Calculated properties

Calculations on PdCuBiO (space group P4/nmm) with HSE06 hybrid DFT yield an atomic volume of 19 Å³ per atom.

With MACE-MPA-0 (machine-learned potential), we obtain for HgTiO₃ (mercury titanate) (space group R-3) an atomic volume of 13 Å³ per atom.

Calculations on GeCl₂ (germanous chloride) (space group Pnma) with PET-MAD-S 1.6+D3(BJ) (machine-learned potential) yield an atomic volume of 30 Å³ per atom.

With r2SCAN meta-GGA, we obtain for La₂In₃GaAl₄ (space group Amm2) an atomic volume of 23 Å³ per atom.

With vdW-DF3-opt1, we obtain for La₃P₂S (space group P-3m1) an atomic volume of 26 Å³ per atom.

Calculations on MoPd₃ (space group Pmmn) with r2SCAN meta-GGA yield an atomic volume of 15 Å³ per atom.

With HISS, we obtain for PdAu5 (space group Cmmm) an atomic volume of 17 Å³ per atom.

With DFT (PBEsol), we obtain for Pt5Au (space group P4/mmm) (+2.4% biaxial strain in the (001) plane) an atomic volume of 15 Å³ per atom.

Calculations on PbCdSn₂Se₄ (space group P2/m) with PET-MAD-S 1.6 (machine-learned potential) yield an atomic volume of 27 Å³ per atom.

Calculations on Pb2AuI7 (space group P-1) with DFT (PBEsol) yield an atomic volume of 38 Å³ per atom.

Calculations on ZrPtAl (space group P-62m) with HSEsol yield an atomic volume of 17 Å³ per atom.

With MACE-MPA-0 (machine-learned potential), we obtain for Cu₂CdSnSTe₃ (space group Cm) (pressure: 1 GPa) an atomic volume of 28 Å³ per atom.